First-principles data

ZnO (F-43m), (110) surface, 9.8 Å film; PBE; specific surface energy 0.87 J/m^2
Ge2Si3C3Sn2 (R3m), (11-20) surface, 3.6 Å film; PET-OMAD-S (machine-learned potential); specific surface energy 0.88 J/m^2
Al3P2As (P3m1, no. 156), (11-20) surface plane, 9.8 Å thick; r²SCAN (remark: doubtful: it includes the strain energy of another functional's geometry); specific surface energy 0.97 J/m^2
rock-salt LiBr (Fm-3m), (001) surface, 8.3 Å film; r²SCAN; specific surface energy 0.16 J/m^2
HfVN2 (P-6m2, no. 187), (11-20) surface plane, 4.4 Å thick; MACE-MPA-0 (machine-learned potential); specific surface energy 1.94 J/m^2
wurtzite CuCl (P6_3mc, no. 186), (10-10) surface plane, 10.0 Å thick; PBEsol (remark: doubtful: it includes the strain energy of another functional's geometry); specific surface energy -0.09 J/m^2
Ta2MoCN2 (Amm2, no. 38), (010) surface plane, 9.1 Å thick; PBEsol; specific surface energy 3.67 J/m^2
Sc2InN3 (P-3m1, no. 164), (10-10) surface plane, 11.1 Å thick; PET-OMat-S+D3(BJ) (machine-learned potential); specific surface energy 3.20 J/m^2
ordered Hf0.5Ti0.5O2 (I-4m2, no. 119), (100) surface plane, 5.8 Å thick; PBE (remark: doubtful: it includes the strain energy of another functional's geometry); specific surface energy 0.75 J/m^2
AlVC2 (P6_3mc, no. 186), (10-10) surface plane, 14.3 Å thick; MACE-MPA-0 (machine-learned potential); specific surface energy 1.72 J/m^2
Ti4NbN5 (I4/m, no. 87), (100) surface plane, 10.2 Å thick; PBE; specific surface energy 1.68 J/m^2
ordered SnSe0.5Te0.5 (R-3m, no. 166), (11-20) surface plane, 6.5 Å thick; PBEsol; specific surface energy 0.52 J/m^2
MoCrC2 (P-3m1, no. 164), (10-10) surface plane, 4.9 Å thick; rev-vdW-DF2 (remark: doubtful: it includes the strain energy of another functional's geometry); specific surface energy 2.67 J/m^2
rocksalt VC (Fm-3m, no. 225), (001) surface plane, 12.5 Å thick; SevenNet-l3i5 (machine-learned potential); specific surface energy 1.51 J/m^2; vs lab value: VC (Fm-3m): mean surface energy = 1.35 J/m²
ordered Sn0.2Ge0.8Se0.2Te0.8 (R3m, no. 160), (11-20) surface plane, 4.2 Å thick; PBE (remark: doubtful: it includes the strain energy of another functional's geometry); specific surface energy 0.15 J/m^2
ScGa (Pm-3m), (110) surface, 9.5 Å film; r²SCAN (remark: doubtful: it includes the strain energy of another functional's geometry); specific surface energy 1.22 J/m^2
ZrN (P6_3/mmc, no. 194), (10-10) surface plane, 11.0 Å thick; revPBE (remark: doubtful: it includes the strain energy of another functional's geometry); specific surface energy 1.51 J/m^2
β-Na3PS4, (001) surface plane, 13.8 Å thick; PBEsol; specific surface energy 0.31 J/m^2
ScAgS2 (R3m, no. 160), (11-20) surface plane, 3.7 Å thick; SevenNet-0 (machine-learned potential); specific surface energy 0.35 J/m^2
ordered MgSn0.5Si0.5N2 (I-4, no. 82), (100) surface plane, 7.1 Å thick; LDA (remark: doubtful: it includes the strain energy of another functional's geometry); specific surface energy 3.13 J/m^2
ordered Ta0.5Nb0.5C (C2/m, no. 12), (100) surface plane, 4.4 Å thick; r²SCAN (remark: doubtful: it includes the strain energy of another functional's geometry); specific surface energy 1.69 J/m^2
Sc2GaN3 (I4/mmm, no. 139), (001) surface plane, 13.2 Å thick; MACE-MPA-0 (machine-learned potential); specific surface energy 1.08 J/m^2
γ-TiAl (P4/mmm), (110) surface, 10.0 Å film; LDA (remark: doubtful: it includes the strain energy of another functional's geometry); specific surface energy 1.90 J/m^2
S-phase MgCuAl2, (001) surface plane, 3.6 Å thick; PBE; specific surface energy 1.43 J/m^2